Simulation summary

According to r2SCAN meta-GGA, a (001)-oriented Zr5N4 surface [I4/m] has an electron work function of 2.65 eV.
At the r2SCAN meta-GGA level, the (10-10) surface of Sc3CuAl3Si2 [P-62m] shows an electron work function of 3.31 eV.
According to r2SCAN+rVV10, a (114)-oriented Ba3Pt4Sb4 surface [Immm] has an electron work function of 3.71 eV.
At the r2SCAN+rVV10 level, a (013)-oriented TiSCl surface [Pmmn] shows an electron work function of 5.35 eV.
At the r2SCAN meta-GGA level, the (31-2) surface of Mn6AlGe [C2/m] shows an electron work function of 4.48 eV.
According to r2SCAN meta-GGA, a (111)-oriented Lu2Cu2Sn surface [P4/mbm] has an electron work function of 3.66 eV.
According to r2SCAN meta-GGA, a (110)-oriented TiNiZn2 surface [F-43m] (spin-restricted) has an electron work function of 4.37 eV.
At the r2SCAN+rVV10 level, a (0001)-oriented TaHSe surface [P-3m1] shows an electron work function of 4.99 eV.
At the r2SCAN+rVV10 level, a (01-11)-oriented alpha-Ta2C surface shows an electron work function of 4.55 eV.
At the r2SCAN meta-GGA level, a (001)-oriented MoAl surface [P4/nmm] shows an electron work function of 3.70 eV.
At the r2SCAN meta-GGA level, a (100)-oriented ScHfGe4 surface [Amm2] shows an electron work function of 4.47 eV.
At the r2SCAN meta-GGA level, a (001)-oriented epsilon-Cu3Sb surface [Pmmn] shows an electron work function of 4.56 eV.
At the r2SCAN meta-GGA level, a (011)-oriented CaRh3Si2 surface [Imma] shows an electron work function of 2.82 eV.
According to r2SCAN+rVV10, a (102)-oriented Ag2CuGeSe4 surface [I-42m] has an electron work function of 5.49 eV.
At the r2SCAN meta-GGA level, a (110)-oriented LaCu3O4 surface [Pm-3n] shows an electron work function of 5.21 eV.
According to r2SCAN meta-GGA, a (01-18)-oriented rhombohedral CuTi2S4 surface has an electron work function of 4.80 eV.